Simulation summary

## orthorhombic TaNb$_{3}$C$_{4}$ (space group Cmmm), +2% (001) biaxial strain
rSCAN results
density of states within about 0.2 eV of the Fermi level: 0.349 states/eV per atom